First-principles data

Compound & Symmetry & Functional & Result \\
\hline
Sr2ZnHfSe5 & Cmc21 & r2SCAN+rVV10 & bulk modulus B$_{0}$ 48 GPa \\
scheelite lutetium niobate & I4$_{1}$/a, #88 & r2SCAN & Nb quadrupolar coupling magnitude 68.7 MHz; highest zero-field quadrupole resonance frequency of the Nb nuclei 11.4 MHz; principal EFG component V$_{zz}$ at the O site 1.53 ×10²¹ V/m²; oxygen electric field gradient (EFG) asymmetry parameter 0.18; O quadrupolar coupling magnitude 0.950 MHz; highest zero-field quadrupole resonance frequency of the O nuclei 0.283 MHz \\
Cs$_{2}$KGdAt$_{6}$ & Fm$\bar{3}$m, #225 & r2SCAN+rVV10 & Bader volume averaged over Cs sites 49.1 Å³; Bader volume averaged over K sites 20.2 Å³; Bader volume averaged over Gd sites 18.6 Å³; Bader volume averaged over At sites 64.3 Å³ \\
HfCuIn2 & P4/mmm & r2SCAN & density of states at the Fermi level 0.31 per eV per atom \\